{"compound": "Sr2Ir4GeSb3", "space_group": "P-4m2", "method": "r²SCAN", "states at the Fermi level per eV per atom of its element (Sr 4d)": 0.36, "states at the Fermi level per eV per atom of its element (Ir 5d)": 0.41, "states at the Fermi level per eV per atom of its element (Ge 4s)": 0.028, "states at the Fermi level per eV per atom of its element (Ge 4p)": 0.38, "states at the Fermi level per eV per atom of its element (Sb 5s)": 0.021, "states at the Fermi level per eV per atom of its element (Sb 5p)": 0.28}